Within r2SCAN, the (11-20) surface of SrAuAg [P-6m2] (4.7 Å film) is found to have a nearest-neighbor distance averaged over all atoms of 2.903 Å, an extent of the slab's atomic coordinates along the surface normal of 2.928 Å and a minimum interatomic distance of 2.790 Å.
A (10-11) thin film of Cr2Rh2C (about 9 Å thick (on the ordered crystal's own axes), with Mo for the outermost Cr) was studied in PBEsol, where its nearest-neighbor distance averaged over all atoms equals 2.181 Å, its height difference Δz between the highest and lowest atoms equals 8.786 Å and its minimum distance d_min from a substitution site to any atom in the rest of the slab equals 2.034 Å.
A (100)-oriented surface of CaZn3Ga [I4mm, no. 107] (4.2 Å film) was studied in r2SCAN, where its nearest-neighbor distance averaged over all atoms equals 2.582 Å, its extent of the slab's atomic coordinates along the surface normal equals 2.725 Å and its minimum interatomic distance equals 2.455 Å.
A (11-20)-oriented surface of TaAl [P63/mmc, no. 194] (8.7 Å film) was studied in r2SCAN, where its nearest-neighbor distance averaged over all atoms equals 2.763 Å, its extent of the slab's atomic coordinates along the surface normal equals 6.983 Å and its minimum interatomic distance equals 2.739 Å.
The (110) surface of BaSr3S4 [P4/mmm] (6.1 Å film) was studied in HSE06, where its nearest-neighbor distance averaged over all atoms equals 2.963 Å, its extent of the slab's atomic coordinates along the surface normal equals 3.219 Å and its minimum interatomic distance equals 2.920 Å.
Within r2SCAN, a (110)-oriented surface of BaCaAu2 [P4/mmm, no. 123] (8.0 Å film) is found to have a nearest-neighbor distance averaged over all atoms of 3.121 Å, an extent of the slab's atomic coordinates along the surface normal of 5.831 Å and a minimum interatomic distance of 2.985 Å.
The (010) surface of Cd2ZnS2Te [Imm2] (6.3 Å film) was studied in HSE06, where its nearest-neighbor distance averaged over all atoms equals 2.484 Å, its extent of the slab's atomic coordinates along the surface normal equals 4.790 Å and its minimum interatomic distance equals 2.343 Å.
Within r2SCAN, the (100) surface of Zr2RhAu6 [C2/m] (12.0 Å film) is found to have a nearest-neighbor distance averaged over all atoms of 2.792 Å, an extent of the slab's atomic coordinates along the surface normal of 11.29 Å and a minimum interatomic distance of 2.693 Å.